First-principles data

According to LDA, Y$_{2}$AlGaO$_{6}$ (space group R3) has an electron effective mass of 0.58 mₑ.

According to WC, VCoSi (space group F$\bar{4}$3m) has an electron effective mass of 0.34 mₑ.

At the GGA-PBE level, a freestanding sheet of VReTe$_{4}$ shows an electron effective mass of 0.80 mₑ.

According to GGA-PBEsol, Y$_{2}$ScGaN$_{4}$ (space group R$\bar{3}$m) (-4.5% uniaxial strain along [1-100]) (remark: doubtful) has an electron effective mass of 0.27 mₑ.

According to revPBE+D3(BJ), InGa$_{4}$As$_{5}$ (space group I$\bar{4}$m2) (remark: doubtful: the gap is so narrow that the bands may be inverted) has an electron effective mass of 0.02 mₑ.

At the r²SCAN level, LaScO3 (space group P3m1) shows an electron effective mass of 0.97 mₑ.

At the GGA-PBEsol level, monoclinic ZrO$_{2}$ (-1.6% biaxial strain in the (010) plane) (remark: doubtful) shows an electron effective mass of 1.22 mₑ.

According to LDA, WMoSe2Te2 (space group P-6m2) has an electron effective mass of 0.42 mₑ.